First-principles data

Crystal & Space group & Case & Functional & Volume [Å³/atom] \\
\hline
Cl4 Mg1 Zn1 & P-4m2 & -1% [110] uniaxial strain & r2SCAN+D3(BJ) & 24.5 \\
Hf3 O8 Ti1 & I-42m & - & PBEsol & 10.7 \\